DFT results

[r²SCAN] Cr2Ni3Rh3 in Pmmm, No. 47: magnetic moment = 0.25 μ_B/atom
[r²SCAN] RbBa2IrO4 in I4/mmm, No. 139: magnetic moment = 0.00 μ_B/atom